First-principles data

We ran band alignment (HSE06, as a correction to r2SCAN) on AlGaNd₂O₆(010) surface (P2₁/c, no. 14) (against: GaN) (remark: about 0.5 eV more on a face of like energy; 4f levels left out) and found that its barrier height for electron injection from GaN (HSE06) is 1.77 eV. We ran r2SCAN on Al2WO6 (Pbcn) and found that its clamped-ion permittivity ε_∞ computed with the r2SCAN functional is 4.53. We ran HSEsol on CsCuTe (Pmma, no. 51) and found that its calculated band gap is 2.0 eV. We ran r2SCAN on Al₅Si (Cmmm, no. 65) and found that its volume is 16 A^3/atom. When V28O43 (P2) is calculated with r2SCAN, the mass density is 4.79 g/cm^3, the decomposition energy ΔE_d (compound minus competing phases) is 41 meV/atom, the cohesive energy is 6.18 eV atom⁻¹ and the electronic DOS g(E_F) is 0.21 per eV per atom. We ran r2SCAN on LaLu2O3N (Pnma) and found that its volume is 14 A^3/atom. When As₂GeO₇ (P1̄, no. 2) is calculated with r2SCAN+rVV10, the energy separation to the next conduction band at the CBM is 2.14 eV, the minimum energy spacing between the highest and second-highest valence bands near the band edge is 0.02 eV, the smallest principal effective mass of holes is 3.24 m₀, the highest hole effective mass in any crystal direction is 20.78 m₀, the magnitude of the exchange splitting of the valence band edge is 0.00 eV and the separation ΔE between the top valence band and the next lower band at the hole band edge is 0.33 eV. We ran r2SCAN+U on MnO₁₄TiV₄ (R3̄, no. 148) and found that its lowest energy among non-FM spin configurations, referenced to FM is -4 meV per magnetic atom. When AsMo₃NbW₁₀ (P4/nmm, no. 129) is calculated with r2SCAN, the mass density is 15.87 g/cm^3, the decomposition energy ΔE_d (compound minus competing phases) is 60 meV/atom, the cohesive energy is 7.11 eV atom⁻¹ and the electronic DOS g(E_F) is 0.42 per eV per atom. When sodium ditungstate (Cmce, no. 64) is calculated with DD-r2SCANH with spin-orbit coupling, the calculated band gap is 7.0 eV. We ran r2SCAN on CdSeS (P213) and found that its clamped-ion permittivity ε_∞ computed with the r2SCAN functional is 7.64. When silicon carbide (P6̄m2, no. 187) is calculated with HSE06, the calculated band gap is 1.1 eV. In experiments on SiC (2H, P63mc), the band gap is 3.2 eV.